Task: estimate the PBEsol on HSE06 geometries result for substitutional magnesium on the boron site (MgB) in c-BN (charge 0, spin 1/2, about C3v symmetry, nucleus: B with 4 N at 1.50 to 1.59 Å, 3.23 Å from the atom with the most spin, mean of 6 alike).
Answer: ¹¹B isotropic HFCC -1.42 MHz, axial part b of the boron-11 hyperfine tensor (where A∥ = a + 2b) 0.26 MHz and local spin population from Voronoi analysis 0.000 electrons